| compound | symmetry | functional | result |
|---|---|---|---|
| Ta3GaGe5 | C2, #5 | r2SCAN | B0 165 GPa |
| Y5Ni10Al2 | Cm, #8 | r2SCAN | net spin moment 0.00 μ_B/atom |
| Cu7HfMo3O16(CO4) | P1 | HSE06 | calculated minimum direct band gap 2.73 eV; density 4.73 g cm⁻³; E_hull (compound itself excluded from the hull) 104 meV/atom |
| CaMgS2 | I41/amd | r2SCAN | ΔHf -2.02 eV/atom |